Simulation summary

Task: estimate the rev-vdW-DF2 result for the reaction acac* → CH3C(CH)O* + CH3CO* on Mo(110) (acac: acetylacetonate) (remark: this method missed its lab check).
Answer: forward barrier E$_a$,fwd, referenced to the adsorbed reactant 0.47 eV

Q: What does r²SCAN on PBEsol geometries give for hydrogen atoms inserted at random interstitial positions in WSi$_2$ (tungsten disilicide) (I4/mmm, #139) (3.2 defects per 100 lattice sites)?
A: The approximate W share of the projected DOS at the Fermi level is 76 %, the approximate Si share of the projected DOS at the Fermi level is 24 % and the approximate H share of the projected DOS at the Fermi level is 0.0 %.